Simulation summary

tetragonal CoCu3Al4 (space group P4/mmm, no. 123)
functional: PBEsol
ΔHf: -0.3 eV per atom